Ag3 O12 Ru4 Sr1 in C2/m
functional: r²SCAN
formation energy: -1.15 eV atom⁻¹